formula  symmetry  system  functional  result
Cl6 Fe2 Ni1  C2, No. 5  -  r2SCAN+U+rVV10  largest atomic moment 3.60 μB; magnetisation 0.00 T; lead of parallel spins over the best other order -1 meV per magnetic atom
Ir1 Mn3  Cmcm, No. 63  -  r²SCAN  energy of formation -0.35 eV per atom
Y2RuO5  C2/c  -  r²SCAN  net moment 0.00 μB per atom
Sc2GaN3  Pnma  -  r²SCAN  energy of formation -1.29 eV per atom
(100) Ca1 Ga2 Ni4 surface  P42/mnm, No. 136  spin polarisation off  r²SCAN  work function 4.00 eV
Au2 Co1 Te5  C2/m, No. 12  -  r2SCAN+rVV10  energy of formation -0.10 eV per atom
C2 Co1 Fe1 Tb2  P42/mcm, No. 132  -  r²SCAN  volume 15.7 Å³ per atom
Al4 Fe1 Ga2 La1  P4/mmm, No. 123  -  GGA-PBEsol  bulk modulus 92 GPa
Ca9 Nb7 O24  R-3, No. 148  -  GGA-PBEsol  computed band gap 0.00 eV
O7 P3  Pnma, No. 62  -  r2SCAN+rVV10  bulk modulus 42 GPa
Co2 Mn1 O4 Zn1  I-42m, No. 121  -  r2SCAN+U  shear modulus 34 GPa; Young's modulus 95 GPa
O6 Ru2 Y1  Pbcn, No. 60  -  r²SCAN  computed band gap 0.00 eV